Crystal	Symmetry	Method	Result
H4 Si5	Imma, No. 74	r²SCAN+rVV10	conduction-band effective mass 0.33 m₀
Chevrel-phase AgMo6S8	-	r2SCAN	majority-minus-minority spin polarisation of the current 0.0 %; lowest intraband plasma frequency over all polarization directions 1.62 eV; ħω_p (largest principal component) 1.94 eV; ρλ product 35.3 10⁻¹⁶ Ω m²; best-axis resistivity scaling figure of merit ρ0 × λ 29.7 10⁻¹⁶ Ω m²; (ρλ)_max (worst axis) 38.8 10⁻¹⁶ Ω m²